First-principles data

Compound & Space group & Case & Functional & Remark & Result \\
\hline
δ-Al$_3$Pd$_2$ & P$\bar{3}$m1, No. 164 & - & r2SCAN & - & formation energy per atom -0.81 eV/atom \\
L12 ScAl3 & Pm-3m & at 10 GPa & r2SCAN & without LO-TO splitting & highest-frequency Γ mode without LO–TO splitting 394 cm-1 \\